First-principles data

Calculations on InCl3 (space group C2/m) with vdW-DF2 yield a formation energy per atom of -1.27 eV/atom. Experiment gives it a formation enthalpy of -128.4 kcal/mol (298 K).
With vdW-DF-cx, we obtain for CsSnI3 (cesium tin triiodide) (space group Pnma, #62) (remark: it relaxed far from the starting structure) a formation energy per atom of -0.96 eV/atom.
Calculations on Ba2BiInS5 (space group Cmc21) with vdW-DF2 yield a formation energy per atom of -1.42 eV/atom.
Calculations on orthorhombic barium bromide (space group Pnma, #62) with PBE0 yield a formation energy per atom of -2.47 eV/atom. Experimentally, BaBr2 (Pnma) has a formation enthalpy of -180.4 kcal/mol, or -2.608 eV/atom (298 K).